| Formula | System | Theory | Bader charge of the H atom (defect charge +2) [e] | Bader charge of the H atom (defect charge 0) [e] | Bader charge of the H atom (defect charge -2) [e] |
|---|---|---|---|---|---|
| sinoite (disilicon dinitride oxide) | N-site H | r2SCAN | -0.75 | -0.75 | -0.59 |